DFT results

tetragonal CsKTl<sub>2</sub>Se<sub>4</sub> (cesium potassium thallium selenide) (#97), ordered, space group I422, 33% unlike pairs by r2SCAN+rVV10 (remark: doubtful: it includes the strain energy of another functional's geometry) => formation energy -0.8 eV/atom